| compound | functional | volume [Å³/atom] |
|---|---|---|
| antiperovskite Gd3AlC | PBE | 24 |